We ran rev-vdW-DF2 on the CH3C(CH)NC* fragmentation step giving CH3CCH* + CN* on a NiSi(111) slab with an Ni/Si mixed termination and found that its transition-state N–C bond length for the bond being broken is 1.89 Å, its rigid-slab imaginary frequency at the first-order saddle point, given as a positive number is 396 cm-1, its Bader charge on the adsorbate in the transition state (net) is -2.27 e and its ZPE difference between transition state and initial state is -0.07 eV. We ran rev-vdW-DF2 on the loss of one N atom from adsorbed NCCN to the Rh(111) surface, leaving CCN* and N* and found that its transition-state N–C bond length for the bond being broken is 1.77 Å, its rigid-slab imaginary frequency at the first-order saddle point, given as a positive number is 420 cm-1, its Bader charge on the adsorbate in the transition state (net) is -0.90 e and its ZPE difference between transition state and initial state is -0.06 eV. When the CH3CH(CH3)NCCHNC(CH3)CH3* fragmentation step giving CH3CH(CH3)NCCH* + CH3C(CH3)N* on a CoSi(100) slab with an Co/Si mixed termination is calculated with rev-vdW-DF2 (remark: the barrier may be too low, as DFT didn't follow the whole path), the transition-state N–C bond length for the bond being broken is 2.32 Å, the rigid-slab imaginary frequency at the first-order saddle point, given as a positive number is 27 cm-1, the Bader charge on the adsorbate in the transition state (net) is -2.09 e and the ZPE difference between transition state and initial state is -0.11 eV. When CH3CH(CH2)NC(CH3)NC(CH2)CH2* → CH3C(N)NC(CH2)CH2* + CH3CHCH2* on Cu(111) is calculated with rev-vdW-DF2, the transition-state N–C bond length for the bond being broken is 2.13 Å, the rigid-slab imaginary frequency at the first-order saddle point, given as a positive number is 384 cm-1, the Bader charge on the adsorbate in the transition state (net) is -1.05 e and the ZPE difference between transition state and initial state is -0.09 eV.